Simulation summary

AlN(10-10), with one NH2 on each top Al and one H on each top N, band of the scissor of NH2 bonded to Hf (2 modes per cell) at the reacting site after the step N-H* + N-Hf(NH2)3* → (N)2Hf(NH2)2* + NH3 (earlier: HfCl4 binds at N-H and loses Cl as HCl, then NH3 replaces the grafted group's Cl with NH2, releasing HCl (three times)), 0.9 nm² cell
functional: r2SCAN+rVV10
remark: the product may have lower forms
intensity-weighted band centre (harmonic): 1526 1/cm
harmonic wavenumber after deuteration (H → D): 1133 1/cm

α-AlF3(01-12) at its sixfold-coordinated site, reaction AlH2* + F* + H2(g) → AlH3* + HF(g) at a top Al atom (originally bonded to 6 F), periodic surface cell, 1.92 nm² in area
functional: ωB97M-V//r2SCAN+rVV10
remark: not checked against measurements
ligand-uptake reaction energy: 2.24 eV

In-substituted ZnSe (F-43m, Zn-site dopant fraction 6.25%, dopant concentration 1.4×10²¹ cm⁻³), without spin-orbit coupling, periodic arrangement of neutral dopant atoms, undoped bulk r2SCAN cell dimensions
functional: LAK on r2SCAN geometries
remark: not checked against measurements; its carriers are neither clearly free nor bound; the conduction band edge is ill-defined
energy shift upon doping of the lowest majority-spin level of the split conduction band minimum: -0.463 eV
spectral weight of the lowest sublevel of the split conduction band edge (majority spin): 72 %
energy shift upon doping of the second-lowest majority-spin level of the split conduction band minimum: 0.628 eV
spectral weight of the second-lowest CBM-derived level (majority spin): 27 %

amorphous oxide of In and Ga in the atomic ratio 1:2, O atom (bonded to 3 Ga at 1.87 to 1.98 Å), no defects, quench #6
functional: HSE06 on r2SCAN geometries
remark: such values missed their lab check; a learned potential made the glass
¹⁷O quadrupole coupling constant (C_Q): 5.23 MHz

amorphous In-Zn oxide (In:Zn = 1:2), O atom (bonded to 3 In and 1 Zn; 2.86 Å from the defect) at interstitial H (charge +1; as a hydroxyl; nearest metals Zn at 2.3 Å, Zn at 2.4 Å, Zn at 2.5 Å, In at 2.6 Å and Zn at 2.7 Å)
functional: LAK on r2SCAN geometries
remark: such values missed their lab check; a learned potential made the glass; includes a lasting rearrangement of the glass
¹⁷O quadrupole coupling constant (C_Q): -2.48 MHz

gaseous Pt(OH)(dmap), name: (1-dimethylamino-2-propoxo)(hydroxo)platinum
functional: binary-encounter-Bethe (BEB) theory on G0W0 levels//ωB97X-D3(BJ)
remark: not checked against measurements
Maxwellian-averaged ionization rate coefficient at an electron temperature of 2 eV: 1.2e-15 m³/s
Maxwellian-averaged ionization rate coefficient at an electron temperature of 3 eV: 7.9e-15 m³/s
Maxwellian-averaged ionization rate coefficient at an electron temperature of 5 eV: 4.4e-14 m³/s
Maxwellian-averaged ionization rate coefficient at an electron temperature of 10 eV: 2.1e-13 m³/s

Cl-substituted 2H-MoSe2 (P63/mmc, 6.25% of the Se sublattice, 2.0×10²¹ dopants/cm³), bulk layered material, dopants in the neutral charge state, periodically repeated, pristine-host r2SCAN+rVV10 cell, 3m point symmetry at the dopant site, without SOC
functional: r2SCAN on r2SCAN+rVV10 geometries
remark: the same calculation in HSE06 missed its lab check; another form is close in energy, and other methods may prefer it
optical effective mass m*_opt from rigidly filling the undoped host's conduction band with as many electrons: 0.781 mₑ
unscreened ħω_p (undoped host, rigid bands, same electron concentration): 1.89 eV

an N dangling bond (backed by two Si) with added H near the interface of Si3N4 on the polar faces of GaN, 2.7 Å into the amorphous Si3N4 from interface 1, the Ga face, (0001), of GaN against Si3N4
functional: HISS
remark: one site in one model; the carrier is trapped on other atoms nearby; a lower structure may be missing; a form with H as a separate proton is probably lower; not checked against measurements
dissociation energy for release of a free H atom, defect charge q = 0 in both initial and final states: 5.10 eV

α-quartz GeO2 (P3121), Hf on Ge's site next to P on Ge's site, charge 0, spin 1/2, about C1 symmetry, nucleus: O with 2 Ge at 1.73 to 1.79 Å, 1.79 Å from the atom with the most spin, the lower in isotropic coupling's size of 2 such
functional: DFT-HSE06
remark: this charge is never the stable one
smallest-magnitude principal value of the ¹⁷O hyperfine tensor: -27.2 MHz
intermediate-magnitude principal value of the ¹⁷O hyperfine tensor: -28.4 MHz
¹⁷O principal hyperfine coupling constant (largest in magnitude): -88.5 MHz
core-polarisation term of the isotropic ¹⁷O HFCC: 16.4 MHz

bare diamond(001) (2×1) surface, neutral Sn atom on C's site, slab model with a 1.01 nm² lateral cell
functional: r2SCAN+rVV10
remark: a structure isn't fully relaxed; includes a rearrangement of the surface; its electronic state is in doubt
average distance from the tin atom in the uppermost atomic layer to the host atoms bonded to it: 2.39 Å

threefold-coordinated Si atom with one dangling bond and three Si neighbours, near the interface between HfO2 and Si(001), 0.6 Å into the Si from interface 1, the upper (001) face of Si against HfO2, total charge -1, reaction: Si-H + H in a bond of the channel → bare Si + H2
functional: r2SCAN + harmonic transition-state theory
remark: one path at one site in one model; only H's modes are counted; no tunnelling; the same calculation in HSE06 missed its lab check
forward H/D kinetic isotope effect at 125 °C: 3.0
forward H/D kinetic isotope effect at 400 °C: 2.0

MoO2Cl2 adsorbed on Si-terminated Mo3Si(110) precovered with 16.3 O per nm², 1.35 nm² cell
functional: RPBE//rev-vdW-DF2
remark: the same calculation in rev-vdW-DF2 missed its lab check on clean surfaces; the surface itself rearranges; the layer rearranges into a higher form than its reference, and a lower one may exist; an adsorbed state may be short-lived; it may split as it lands; the layer has a lower arrangement that the search missed; the search may have missed a lower arrangement of the layer; may include a further rebuilding of the surface
adsorption energy E_ads (negative = bound): -1.60 eV

fluorinated α-Al2O3(0001), with 10.2 F per nm², ligand transfer F* + SiCl(CH3)3 → Cl* + SiF(CH3)3, which hands Cl to a top Al atom (originally bonded to 2 O and 2 F), 1.37 nm² cell
functional: RPBE//r2SCAN+rVV10
remark: not checked against measurements; the starting site has a lower form
adsorption energy of the unreacted molecule (negative = exothermic): 0.17 eV
reaction energy from the separated reactants to the separated products: -0.09 eV
ΔE_rxn (separated reactants → adsorbed products, before desorption): 0.09 eV
energy of the desorbed gaseous product relative to its adsorbed state: -0.18 eV

P42/nmc tetragonal ZrO2 containing 6.25% yttrium and 3.12% tungsten on the metal sites, fully relaxed Zr29Y2WO64 supercell, one special quasi-random structure
functional: r2SCAN+rVV10
effective coordination number of O: 3.3
average length of bonds to O: 2.143 Å

the reaction Ti(CH3CH(CH3)O)4* → Ti(CH3CH(CH3)O)3(CH3C(CH3)O)* + H* on Si-terminated C54-TiSi2(111) precovered with 17.6 Ti per nm², 1.82 nm² cell
functional: harmonic transition-state theory on RPBE//rev-vdW-DF2
remark: an adsorbed state may be short-lived; the surface itself rearranges; only an estimate, as no saddle converged; may be too fast, as any rise to the separated fragments isn't counted
log10 kf(200 °C) in s⁻¹: 8.4
log10 kf(300 °C) in s⁻¹: 9.1
log10 kf(400 °C) in s⁻¹: 9.6

surface-fluorinated wurtzite ZnO(10-10), θ(F) = 11.9 nm⁻², ligand transfer F* + CH3COCl → Cl* + CH3COF, which hands Cl to a top Zn atom (originally bonded to 4 F and 1 O), periodic surface cell, 1.34 nm² in area
functional: r2SCAN+rVV10
remark: this method missed its lab check on barriers; a higher saddle may lie on the way; the barrier may be largely the molecule's release from another site; the surface is metastable, as it has a lower form
saddle-point energy relative to the separated reactants: -0.58 eV
backward barrier from the adsorbed product state: 0.54 eV

polar orthorhombic (Pca21) HfO2 with Ti on 12.5% of the cation sites, clamped to the polar phase's (001) plane at +2% biaxial strain, in its own lowest orientation, one quasi-random Hf28Ti4O64 cell
functional: HSE06 on r2SCAN+rVV10 geometries
remark: not checked against measurements
highest occupied level relative to that of the polar Pca2_1 film, aligned at the anions: 0.01 eV
CBM relative to the polar Pca21 film's CBM, anion-aligned: 0.02 eV

silicon carbide (P6_3mc, #186), B4 structure, tensile axis ∥ [0001], uniaxial stress state
functional: DFT-r2SCAN
bond distance r_Si–C (bond with the largest elongation, ε_tensile = 12.5%): 2.155 Å
bond distance r_Si–C (bond with the largest elongation, ε_tensile = 15%): 2.239 Å
bond distance r_Si–C (bond with the largest elongation, ε_tensile = 16.2%): 2.285 Å
bond distance r_Si–C (bond with the largest elongation, ε_tensile = 17.5%): 2.335 Å

(V_O + H) complex near the SiO2/Si0.75Ge0.25(001) interface with Si0.75Ge0.25 coherently strained to Si, within non-crystalline SiO2, 0.4 Å from interface no. 1
functional: DFT-r2SCAN
remark: one site in one model; its depth differs with its charge; the same calculation in HSE06 missed its lab check
(+1/0) charge transition level above the VBM of Si0.75Ge0.25: 0.08 eV

Si (Fd-3m), cleavage through a sheet of As on Si sites in the (111) plane, 7.8 As per nm² or 1 per primitive cell of the plane, neutral cell, cut between atomic planes 2.36 Å apart
functional: DFT-r2SCAN
remark: the guests' form in the crystal is probably only metastable
maximum local magnetic moment at a rigid opening of 0.45 Å: 0.09 Bohr magnetons
maximum local magnetic moment at a rigid opening of 0.65 Å: 0.14 Bohr magnetons
maximum local magnetic moment at a rigid opening of 0.9 Å: 0.19 Bohr magnetons
maximum local magnetic moment at a rigid opening of 1.4 Å: 0.24 Bohr magnetons
maximum local magnetic moment at a rigid opening of 2.2 Å: 0.26 Bohr magnetons
maximum local magnetic moment at large rigid separation: 0.26 Bohr magnetons

OsAl (Pm-3m, #221), Ar_i defect, argon in its most stable position, adjacent to 4 Al and 2 Os, with off-site displacement of host Os
functional: DFT-r2SCAN
Ar LVM energy (lowest of 3 modes, fixed host): 29 meV
energy quantum of the second-highest of the three localised argon vibrations with the host held fixed: 30 meV
ħω_max of the three Ar modes (fixed host): 51 meV

amorphous indium gallium zinc oxide with an atomic ratio of In:Ga:Zn = 3:2:1, O atom (neighbours Ga at 1.86 Å (which has 4 O), Ga at 1.98 Å (5 O), In at 2.18 Å (6 O), In at 2.26 Å (5 O); 3.97 Å from the defect) at an O vacancy (charge 0; the missing O was bonded to 2 In and 1 Ga; nearest metals In at 1.7 Å, In at 1.9 Å, Ga at 2.6 Å, Ga at 3.1 Å and Ga at 3.4 Å)
functional: LAK with a full core hole on r2SCAN geometries
remark: such values missed their lab check; a learned potential made the glass
change in oxygen K-edge X-ray absorption onset energy from that of the same atom without the defect: -0.18 eV
O K-edge XANES centroid shift (same atom, with defect minus without): -0.05 eV

the reactant complex of the gas-phase protolysis Ir(acac)(CO)2 + (CH3)2NNH2 → Ir(CH3N(CH3)NH)(CO)2 + Hacac, singlet; Hacac: acetylacetone (enol), acac: acetylacetonate
functional: PBE0-D3(BJ)//ωB97X-D3(BJ)
remark: not checked against measurements
enthalpy at 298 K with respect to the infinitely separated reactants: -25.1 kJ mol⁻¹

gaseous Rh(iPr-amd)(C2H4)⁻, anion of: (N,N'-diisopropylacetamidinato)(ethylene)rhodium
functional: ωB97M-V//ωB97X-D3(BJ)
multiplicity of the most stable spin state: 2